DFT results

CePt2Zn3 [P6/mmm], -2% biaxial strain in the (0001) plane by MACE-MPA-0 (machine-learned potential) => energy relative to the unstrained cell 7.496 meV/atom, mean in-plane stress, positive in tension -3.519 GPa
IrCoV₂Si₂ [P4̄m2], +2% strain along the [110] axis, no transverse cell relaxation by r2SCAN meta-GGA => energy relative to the unstrained cell 5.277 meV/atom, uniaxial stress, positive in tension 5.910 GPa